First-principles data

Ta2VN3 (P-6) (-0.75% biaxial strain in the (0001) plane) was studied in GGA-PBEsol (remark: doubtful), where its near-Fermi-level density of states (DOS, window half-width ≈ 0.2 eV) equals 0.184 states/eV per atom.